crystal  case  method  remark  result
gaseous SiF(OMe)3  name: fluorotrimethoxysilane  G0W0@ωB97X-D3(BJ)//ωB97X-D3(BJ)  -  ionization energy of occupied level 1, counted from the highest, degenerate levels grouped 11.4 eV; ionization energy of occupied level 2, counted from the highest, degenerate levels grouped 11.8 eV; ionization energy of occupied level 3, counted from the highest, degenerate levels grouped 12.2 eV; ionization energy of occupied level 4, counted from the highest, degenerate levels grouped 15.2 eV; ionization energy of occupied level 5, counted from the highest, degenerate levels grouped 15.4 eV; ionization energy of occupied level 6, counted from the highest, degenerate levels grouped 15.7 eV
amorphous gallium-zinc oxide (1:5 Ga:Zn)  O atom (bonded to 1 Ga and 2 Zn; 3.37 Å from the defect) at an O vacancy (charge +2; the missing O was bonded to 1 Ga and 2 Zn; nearest metals Zn at 2.2 Å, Zn at 2.3 Å, Ga at 2.7 Å, Ga at 3.1 Å and Zn at 3.3 Å)  DFT (r2SCAN)  such values missed their lab check; a learned potential made the glass; includes a lasting rearrangement of the glass  ¹⁷O quadrupole coupling C_Q (eQV_zz/h) 5.03 MHz; EFG asymmetry parameter η 0.38
bare anatase TiO2(101)  Cl atom (bonded to Ta; 2.4 Å above the adsorbate-free surface's top heavy atom; one of 2 alike) of intact adsorbed TaCl5, coverage 0.86 per nm²  PBEsol ΔSCF on r2SCAN+rVV10 geometries  not checked against measurements  Cl 2p3/2 binding energy shift with respect to the mean Cl bonded to Ta in the free TaCl5 molecule (5 atoms) -1.79 eV
β-Si3N4(0001) with 6.0 NH2 and 6.0 NH per nm²  reaction N-H* + Si(NCO)4 → N-Si(NCO)3* + HNCO (first ligand exchange), 1.50 nm² cell  r2SCAN+rVV10  -  Δμ_⊥ per cell after the step vs. the surface before it (positive outward, any gas product removed) -0.56 e Å